Calculations on the reaction HfCp2Me2 → Hf(C5H5)2Me* + Me* (HfCp2Me2 = bis(cyclopentadienyl)dimethylhafnium) at a full inhibitor layer of butanethiol (bound by BuSH → C4H9S* + ½ H2; 6.1 per nm²), less one molecule per cell, on pristine Cu(111) (1.48 nm² cell) with rev-vdW-DF2//r2SCAN+rVV10 (remark: not checked against measurements; from a constrained structure, not a true saddle) yield a transition-state energy (relative to the separated reactants) of 3.55 eV, an activation barrier (from the adsorbed state) of 4.06 eV and a shift of the transition-state energy by the inhibitor (inhibited less uninhibited surface, each at its best site) of 3.54 eV.

Calculations on the reaction O-H* + GaMe3 → O-GaMe2* + CH4 (GaMe3 = trimethylgallium) at a full inhibitor layer of aniline (bound by aniline + OH* → C6H6N* + H2O; 4.2 per nm²) on non-crystalline HfO2 with 6.7 surface OH groups per square nanometer (1.19 nm² cell) with ωB97M-V//r2SCAN+rVV10 (remark: not checked against measurements; one patch of a glass that a learned potential made) yield a transition-state energy (relative to the separated reactants) of 0.70 eV, an activation barrier (from the adsorbed state) of 1.33 eV, a shift of the transition-state energy by the inhibitor (inhibited less uninhibited surface, each at its best site) of 1.08 eV, a reaction energy (from the separated reactants to the adsorbed products) of -1.36 eV and a reaction energy (from the separated reactants to the separated products) of -1.20 eV.

Calculations on the reaction N-H* + MoOCl4 → N-MoOCl3* + HCl on TiN(111) capped with a complete NH layer in place of the next N layer (0.93 nm² cell) with optB88-vdW//r2SCAN+rVV10 (remark: r2SCAN+rVV10 missed its lab check on barriers; its electronic state is in doubt; the path was followed in a higher electronic state; the saddle may be that of another motion) yield a transition-state energy (relative to the separated reactants) of -0.42 eV.

With r2SCAN+rVV10, we obtain for the reaction Hf(NMe2)4 → Hf(NMe2)3* + NMe2* (Hf(NMe2)4 = tetrakis(dimethylamido)hafnium) at a full inhibitor layer of (3-aminopropyl)triethoxysilane (bound by APTES → SiC7H18NO2* + C2H5O*; 1.3 per nm²) on pristine W(110) (1.48 nm² cell) (remark: not checked against measurements; an unconfirmed saddle; the reference layer relaxed to a lower form) a transition-state energy (relative to the separated reactants) of 2.08 eV, an activation barrier (from the adsorbed state) of 2.79 eV and a shift of the transition-state energy by the inhibitor (inhibited less uninhibited surface, each at its best site) of 5.66 eV.

With rev-vdW-DF2//r2SCAN+rVV10, we obtain for the reaction O-H* + MoO2Br2 → O-MoO2Br* + HBr on disordered RuO2 on Ru(0001) with an OH density of 3.8 nm⁻² (ruthenium native-oxide model) (1.57 nm² cell) (remark: r2SCAN+rVV10 missed its lab check on barriers; its electronic state is in doubt; one patch of a glass that a learned potential made) a transition-state energy (relative to the separated reactants) of -0.85 eV.

With optB88-vdW//r2SCAN+rVV10, we obtain for the reaction Ru(EtCp)2 → RuC14H17* + H* (Ru(EtCp)2 = bis(ethylcyclopentadienyl)ruthenium) at a full inhibitor layer of aniline (bound by aniline → C6H6N* + H*; 1.4 per nm²), less one molecule per cell, on dried non-crystalline SiO2 featuring exposed, strained Si sites and free OH groups at an areal density of 1.4 nm⁻² (1.45 nm² cell) (remark: not checked against measurements; an unconfirmed saddle; one patch of a glass that a learned potential made; the slab has a lower form) a transition-state energy (relative to the separated reactants) of -0.67 eV.

Calculations on the reaction HfCl4 → HfCl3* + Cl* at a full inhibitor layer of butanethiol (bound by BuSH → C4H9S* + ½ H2; 5.7 per nm²), less one molecule per cell, on Ru(0001) with a (2×2) overlayer of 0.25 ML O in hcp hollow sites (1.76 nm² cell) with r2SCAN+rVV10 (remark: not checked against measurements; from a constrained structure, not a true saddle; the inhibitors move aside, over an unknown barrier; the reference layer relaxed to a lower form; the top may be a constrained point on the way into the layer) yield a transition-state energy (relative to the separated reactants) of 0.28 eV and a shift of the transition-state energy by the inhibitor (inhibited less uninhibited surface, each at its best site) of 2.59 eV.

Calculations on the reaction MoF6 → MoF4* + F* + F* at a full inhibitor layer of acetic acid (bound by AcOH → C2H3O* + O* + ½ H2; 3.9 per nm²), less one molecule per cell, on pristine Mo(110) (1.54 nm² cell) with r2SCAN+rVV10 (remark: not checked against measurements; from a constrained structure, not a true saddle; other bonds change too) yield a transition-state energy (relative to the separated reactants) of -2.57 eV.